Computed values

ZnY2Ge2 (C2/m) by r2SCAN → per-atom electron population of the occupied Ge(4p) states 3.3, mean energy of the filled germanium 4p states measured from the Fermi level -2.88 eV
InLaTeO6 (P312) by r2SCAN → per-atom electron population of the occupied O(2p) states 4.9, centre of gravity of the occupied O 2p states with respect to the top of the valence band -1.91 eV
Ru4Tm3Ge13 (Pm-3n) by r2SCAN → per-atom electron population of the occupied Tm(5d) states 2.1, mean energy of the filled thulium 5d states measured from the Fermi level -3.19 eV, per-atom electron population of the occupied Ru(4d) states 7.5, mean energy of the filled ruthenium 4d states measured from the Fermi level -2.67 eV, per-atom electron population of the occupied Ge(4s) states 1.4, mean energy of the filled germanium 4s states measured from the Fermi level -8.41 eV
PuTlKBr6 (P-31c) by r²SCAN+U → per-atom electron population of the occupied Pu(5f) states 4.9, centre of gravity of the occupied Pu 5f states with respect to the top of the valence band -2.10 eV, per-atom electron population of the occupied Br(4p) states 5.3, centre of gravity of the occupied Br 4p states with respect to the top of the valence band -1.52 eV
Au6SiBi2 (Fm-3m) by r2SCAN → per-atom electron population of the occupied Au(5d) states 9.7, mean energy of the filled gold 5d states measured from the Fermi level -4.70 eV, per-atom electron population of the occupied Si(3p) states 3.1, mean energy of the filled silicon 3p states measured from the Fermi level -4.33 eV, per-atom electron population of the occupied Bi(6s) states 2.0, mean energy of the filled bismuth 6s states measured from the Fermi level -11.14 eV
Fe2TlCs3Cl8 (C2) by r²SCAN+U+rVV10 → per-atom electron population of the occupied Cs(5p) states 6.0, centre of gravity of the occupied Cs 5p states with respect to the top of the valence band -7.32 eV, per-atom electron population of the occupied Tl(6s) states 1.9, centre of gravity of the occupied Tl 6s states with respect to the top of the valence band -3.67 eV, per-atom electron population of the occupied Tl(6p) states 0.8, per-atom electron population of the occupied Fe(3d) states 6.2
Re2PuBa3N8 (P-3m1) by r2SCAN → per-atom electron population of the occupied Re(5d) states 4.3, centre of gravity of the occupied Re 5d states with respect to the top of the valence band -4.60 eV, per-atom electron population of the occupied N(2p) states 4.1, centre of gravity of the occupied N 2p states with respect to the top of the valence band -2.67 eV
GaLa2NaS5 (Cmc21) by r2SCAN → per-atom electron population of the occupied S(3p) states 4.8, centre of gravity of the occupied S 3p states with respect to the top of the valence band -1.94 eV
GaLiSeS (Cc) by r2SCAN → per-atom electron population of the occupied Ga(4s) states 1.0, centre of gravity of the occupied Ga 4s states with respect to the top of the valence band -6.95 eV, per-atom electron population of the occupied Ga(4p) states 1.7, per-atom electron population of the occupied Se(4p) states 4.7, centre of gravity of the occupied Se 4p states with respect to the top of the valence band -1.62 eV, per-atom electron population of the occupied S(3p) states 4.8
InAgPt2 (Cmmm) by r2SCAN → per-atom electron population of the occupied Pt(5d) states 9.1, mean energy of the filled platinum 5d states measured from the Fermi level -2.96 eV, per-atom electron population of the occupied Ag(4d) states 9.8, mean energy of the filled silver 4d states measured from the Fermi level -4.57 eV, per-atom electron population of the occupied In(5s) states 1.1, mean energy of the filled indium 5s states measured from the Fermi level -6.75 eV
Cu4Sr2GeSb3 (P-4m2) by r2SCAN → per-atom electron population of the occupied Sb(5s) states 1.7, mean energy of the filled antimony 5s states measured from the Fermi level -9.73 eV, per-atom electron population of the occupied Sb(5p) states 4.2, mean energy of the filled antimony 5p states measured from the Fermi level -3.10 eV
Nb2CaSr3O9 (P21/c) by r2SCAN → per-atom electron population of the occupied Nb(4d) states 2.6, centre of gravity of the occupied Nb 4d states with respect to the top of the valence band -3.15 eV, per-atom electron population of the occupied O(2p) states 5.1, centre of gravity of the occupied O 2p states with respect to the top of the valence band -1.64 eV
Sn2Ni4YLa (P-6m2) by r2SCAN → per-atom electron population of the occupied Ni(3d) states 8.9, mean energy of the filled nickel 3d states measured from the Fermi level -1.77 eV, per-atom electron population of the occupied Sn(5s) states 1.3, mean energy of the filled tin 5s states measured from the Fermi level -8.32 eV, per-atom electron population of the occupied Sn(5p) states 3.1, mean energy of the filled tin 5p states measured from the Fermi level -3.22 eV
In2Ni4Ca (I4/mcm) by r2SCAN → per-atom electron population of the occupied Ni(3d) states 9.0, mean energy of the filled nickel 3d states measured from the Fermi level -1.58 eV, per-atom electron population of the occupied In(5s) states 1.3, mean energy of the filled indium 5s states measured from the Fermi level -6.24 eV, per-atom electron population of the occupied In(5p) states 2.6, mean energy of the filled indium 5p states measured from the Fermi level -3.03 eV
GaNaCl3 (P21/m) by r²SCAN+rVV10 → per-atom electron population of the occupied Ga(4s) states 1.0, centre of gravity of the occupied Ga 4s states with respect to the top of the valence band -6.00 eV, per-atom electron population of the occupied Ga(4p) states 1.6, per-atom electron population of the occupied Cl(3p) states 5.5, centre of gravity of the occupied Cl 3p states with respect to the top of the valence band -2.04 eV
C7H2BrF4NO (P-1) by r²SCAN+rVV10 → per-atom electron population of the occupied N(2p) states 3.2, centre of gravity of the occupied N 2p states with respect to the top of the valence band -4.40 eV, per-atom electron population of the occupied Br(4p) states 4.9, centre of gravity of the occupied Br 4p states with respect to the top of the valence band -2.58 eV, per-atom electron population of the occupied F(2p) states 5.2, centre of gravity of the occupied F 2p states with respect to the top of the valence band -6.34 eV